compound, space group, method, result
Y8CoAg2, Cm, DFT-r2SCAN, magnetisation 0.030 T; spin polarisation at Fermi level -4 %
C14H16CdN10O8, "P-1, no. 2", r2SCAN+rVV10, mean Bader charge (Cd) 1.35 e; mean Bader charge (C) 0.56 e; mean Bader charge (O) -1.26 e; mean Bader charge (N) -0.62 e; mean Bader charge (H) 0.45 e